1. monoclinic ZrO2 (P21/c), Ge on Zr's site, charge 0, atom: Zr with 7 O at 2.04 to 2.29 Å, 3.8 Å from the defect: r2SCAN ΔSCF (remark: such values missed their lab check, which had only other elements) Zr 3d core-level shift (CLS) referenced to the ideal bulk crystal 0.22 eV, initial-state Zr 3d binding-energy shift with respect to the pristine crystal 0.25 eV, final-state relaxation contribution to the Zr 3d BE shift from the perfect-lattice value -0.03 eV